Calculations on a two-dimensional structure of rhombohedral BiSbSTe<sub>2</sub> [R3m, rhombohedral] (N = 2 layers) with PBE+D3(BJ) yield an avg. NN distance r<sub>NN</sub> of 2.928 Å, a z<sub>max</sub> − z<sub>min</sub> of the atomic positions of 16.98 Å and an average interlayer spacing of 9.748 Å.
Calculations on monoclinic SnSiO<sub>4</sub>(010) surface [P2<sub>1</sub>/c, monoclinic] (4.6 Å thick) with PET-MAD-S 1.6 (machine-learned potential) yield a surface energy per unit area of 1.16 J/m2.
Calculations on tetragonal K<sub>4</sub>IBr<sub>2</sub>Cl [I4/mmm, tetragonal] with PET-OMat-S (machine-learned potential) yield an average volume per atom of 34.2 A^3/atom.
With AM05, we obtain for orthorhombic HfTiN [Pmn2<sub>1</sub>, orthorhombic] a near-Fermi-level density of states (DOS, window half-width ≈ 0.2 eV) of 0.469 states/eV per atom.
With r²SCAN, we obtain for tetragonal Ti<sub>5</sub>C<sub>2</sub>N<sub>3</sub> [I4/mmm, tetragonal] a near-Fermi-level density of states (DOS, window half-width ≈ 0.4 eV) of 0.321 states/eV per atom.
With HSEsol, we obtain for trigonal Cd<sub>2</sub>SeTe(11-20) surface [P3m1, trigonal] (6.8 Å thick) a calculated energy band gap of 2.41 eV.
Calculations on Cl substituting for S (site 3 of 4) in VW2NbS8 [Pmm2] (1 in 16) with r2SCAN+D3(BJ)-ATM yield a near-Fermi-level density of states (DOS, window half-width ≈ 0.4 eV) of 0.245 states/eV per atom and a spin polarization near the Fermi level of -32.19 %.
Calculations on a two-dimensional structure of monoclinic MoReS<sub>4</sub> [Cm, monoclinic] (1 layer thick) with optB86b-vdW yield a WF of 4.68 eV.
With DFT-LDA, we obtain for BeFeCoSi [F-43m] (remark: doubtful: it includes the strain energy of another functional's geometry) an enthalpy of formation of -0.66 eV per atom.
Calculations on a sheet of SnGeS2Se2 [Pm] (2 layers) with SCAN yield a calculated lowest direct bandgap of 0.535 eV.
With MACE-MPA-0 (machine-learned potential), we obtain for Ni2Cu2Al3 [C2/m] a lowest zone-centre optic mode frequency (negative when imaginary) of 115.3 cm⁻¹.
With GGA-PBE, we obtain for a two-dimensional structure of In<sub>2</sub>SSe<sub>2</sub> (remark: doubtful) an electron affinity χ of 5.19 eV.